| crystal | symmetry | functional | remark | result |
|---|---|---|---|---|
| 2D heterostructure MoSe2/WSe2 | - | r2SCAN+rVV10 with HSE06 band edges | - | E_c(MoSe2) - E_c(WSe2) -0.294 eV |
| Mn3FeGe2 | Amm2, No. 38 | r²SCAN | - | bulk modulus B 97 GPa |
| AlInP2(100) (P-4m2) [zincblende (110)] on a SrMg2As2(0001) (P-3m1) substrate | - | r2SCAN+rVV10 | - | work of separation W_sep 0.906 J/m^2; minimum atom–atom distance between film and substrate 2.47 Å; interface dipole potential 1.24 eV |
| P42/nmc HfO2(001) on Fd-3m Ca2Ta2O7(100) | - | r2SCAN+rVV10 with HSE06 band edges | - | E_v(HfO2) - E_v(Ca2Ta2O7) -3.19 eV; E_c(HfO2) - E_c(Ca2Ta2O7) -0.600 eV |
| RbI(100) (Fm-3m) on a NaN3(01-12) (R-3m) substrate | - | r2SCAN+rVV10 | - | work of separation W_sep 0.206 J/m^2; minimum atom–atom distance between film and substrate 3.24 Å; interface dipole potential 0.299 eV |
| ZrC(110) (rock salt type)/Mg(0001) interface | - | r2SCAN+rVV10 | - | equilibrium interface separation d_eq 2.14 Å |
| AgAlS2(101) (I-42d) on BaHfN2(001) (P4/nmm) | - | r2SCAN+rVV10 with HSE06 band edges | - | E_v(AgAlS2) - E_v(BaHfN2) -1.79 eV; E_c(AgAlS2) - E_c(BaHfN2) -0.739 eV |
| film of amorphous Zr0.9Ge0.1O2 on GaN | - | r2SCAN with hybrid band edges | a learned potential made the glass | hole tunneling barrier 0.974 eV |